Simulation summary

crystal, space group, case, theory, remark, result
AlSc3Y2N6, C2/m, "(010) facet, 14.6 Å film", rVV10, -, ionization energy 3.21 eV
Ca2PbF6, P-3m1, "(10-10) surface, 10.4 Å film", PBE0@PBE, -, EA 1.52 eV
SnSiO4, Cmmm, "(010) facet, 9.7 Å film", LAK, -, ionization energy 7.29 eV
GaInAg2Se4, I-4, "(100) facet, 12.0 Å film", PBE+D3, -, ionization energy 5.50 eV
HfZrSi2O8, I-4, -, DFT-PBEsol, -, calculated largest E_g near the Fermi energy 4.218 eV; calculated HOMO-LUMO gap 4.218 eV
Ta2O5, Cmmm, "Mo substituting for Ta, 1 in 8", DFT-PBEsol, "doubtful: differences from other cells or methods may come from unequal k-meshes, smearings or other settings", maximum local spin moment 0.381 Bohr magnetons
BiSb3SeTe5, Cm, -, PBE+D3(BJ), -, a-axis length 7.374 angstrom; lattice parameter b 4.257 angstrom; lattice parameter c 19.96 angstrom
CdBaPF, P4/nmm, "(100) facet, 6.4 Å film", HSE06@PBE, -, EA 2.75 eV